Task: estimate the DFT-PBEsol result for IrSn4 (Ccce) (+2% uniaxial strain along [001]).
Answer: uniaxial tensile stress (negative in compression) 2.054 GPa